According to transition-state theory on optB88-vdW//r2SCAN+rVV10, MoO2Cl2 adsorbed on a full inhibitor layer of acetylacetone (enol) (bound by Hacac → C5H7O2* + ½ H2; 2.7 per nm²) on clean (111) facet of Cu (surface cell area 1.48 nm²) (remark: not checked against measurements; the adsorbed precursor is ionized, so this holds only at about one per cell; with estimated vibrations) has an Ea(molecular desorption, 400 °C) in the Arrhenius rate law of 0.58 eV, a log10 of the molecular desorption rate constant in s⁻¹ at 250 °C of 10.9, a log10 of the molecular desorption rate constant in s⁻¹ at 400 °C of 12.1 and a log10 of the molecular desorption rate constant in s⁻¹ at 550 °C of 12.9. According to r2SCAN+rVV10, the reaction O-SiH2(NEt2)* + H2O → O-SiH2(OH)* + HNEt2 (co-reactant's ligand exchange; following O-H* + SiH2(NEt2)2 → O-SiH2(NEt2)* + HNEt2; the grafted Si is bonded to one O of the surface) on α-cristobalite SiO2(101) with 4.9 single silanols per nm² (1.63 nm² cell) has a ΔZPE_ads before reaction of 0.12 eV and a ZPE correction to the reaction energy, separated reactants → separated products of 0.09 eV. According to optB88-vdW//rev-vdW-DF2, Ta((CH3)3CN)(HN(CH3)2)(N(CH3)2)N adsorbed on N-terminated ε-TaN(10-11) (remark: the same calculation in rev-vdW-DF2 missed its lab check) has a reaction energy to form it from solid tantalum and gaseous CH4, NH3 and H2 of 0.52 eV. At the r2SCAN+rVV10 level, HfI4 on bare C54-phase TiSi2(001) (adsorbed without dissociation, 0.64/nm²) (remark: the thin slab distorts; the surface is metastable, as it has a lower form) shows a net Bader charge of the adsorbate of -0.76 e and an adsorbate-induced work-function shift, Δφ of 0.35 eV. At the transition-state theory on optB88-vdW//r2SCAN+rVV10 level, the reaction [C2H3O2]* + Mo(C6H6)2 → [C2H3O2]Mo(C6H6)* + C6H6 at a full inhibitor layer of acetic acid (bound by AcOH + NH2* → C2H3O2* + NH3; 4.3 per nm²), less one molecule per cell, on amorphous Si3N4 with 4.3 NH2 and 4.3 NH per nm² (1.16 nm² cell, gas at 10 Pa) (remark: not checked against measurements; a structure isn't fully relaxed; from a constrained structure, not a true saddle; its edge-sharing tetrahedra may be unusually reactive; one patch of a glass that a learned potential made; the slab has a lower form; the true top may be higher; with estimated vibrations) shows a lg of the reactive collision probability at the surface at 250 °C of -2.2. At the r2SCAN+rVV10 level, O2 adsorbate on the clean (0001) surface of cobalt (adsorbed without dissociation, 1.19/nm²) (remark: this method missed its lab check; a lower site may have been missed; at best metastable, as a reacted form is lower in r2SCAN+rVV10) shows an adsorption energy E_ads (negative = exothermic) of -1.97 eV. According to optB88-vdW//rev-vdW-DF2, the CH2C(O)CHC(CH2)O adsorbate on Mo(321) (remark: the same calculation in rev-vdW-DF2 missed its lab check) has a formation energy referenced to gas-phase CH4, H2O and H2 of 2.40 eV. At the LAK on r2SCAN geometries level, an In atom (with a share of the trapped electrons; neighbours O at 2.13, 2.15, 2.27 and 2.35 Å; nearest metal Zn at 2.70 Å; 6.16 Å from the defect) at interstitial H (charge -1; as a hydroxyl; nearest metals Zn at 2.4 Å, In at 2.5 Å, Zn at 2.6 Å, In at 2.6 Å and Zn at 2.8 Å) in amorphous In-Zn oxide (In:Zn = 1:3) (remark: such values missed their lab check, which had only other elements; a learned potential made the glass; metals trap two of the electrons, and in HSE06 such forms are almost never as stable as charge +1; includes a lasting rearrangement of the glass) shows a C_Q (e²qQ/h) of ¹¹⁵In of 186 MHz and a ηQ of 0.76. According to scalar-relativistic PBE0, a free pair of neutral gallium and rhodium atoms (lowest state found, impact parameter b = 0, vs. Ecm) (remark: not checked against measurements) has a r_min at 1000 eV of 0.617 Å and a r_min at 3000 eV of 0.4465 Å. At the r2SCAN+rVV10 level, a free-standing (011) film of 8 cation layers cut from polar orthorhombic (Pca21) ZrO2 (polar axis c, with 2 H2O taken up on each face and 1 × (H⁺ taken off on the positive face and H⁺ added on the negative face) per 38 Å² cell) (remark: not checked against measurements) shows a mean cation–anion bond length in cation layer 1 (numbered from the positively polarized face) of 2.088 Å, a mean cation–anion bond length in cation layer 2 (numbered from the positively polarized face) of 2.152 Å, a mean cation–anion bond length in cation layer 3 (numbered from the positively polarized face) of 2.148 Å, a mean cation–anion bond length in cation layer 4 (numbered from the positively polarized face) of 2.148 Å, a mean cation–anion bond length in cation layer 5 (numbered from the positively polarized face) of 2.147 Å and a mean cation–anion bond length in cation layer 6 (numbered from the positively polarized face) of 2.150 Å. At the HSE06 on r2SCAN geometries level, an O atom (bonded to 1 Ga and 2 Zn; 2.69 Å from the defect) at interstitial H (charge -1; as H on metal; nearest metals Zn at 1.6 Å, Zn at 1.7 Å, Zn at 2.5 Å, Zn at 2.9 Å and Zn at 3.1 Å) in low-density a-InGaZnO4 (ρ = 5.53 g/cm³) (remark: such values missed their lab check; a learned potential made the glass; usually not the lowest form at this charge; includes a lasting rearrangement of the glass; the sign means little, as η is near 1) shows a C_Q(¹⁷O) of 4.86 MHz. At the ωB97M-V//ωB97X-D3(BJ) level, the gas-phase dissociative ionization e⁻ + YCl2(OEt) → YCl(OEt) + Cl⁺ + 2 e⁻ (remark: not checked against measurements) shows a minimum energy thermochemically required for the reaction at 0 K of 18.35 eV.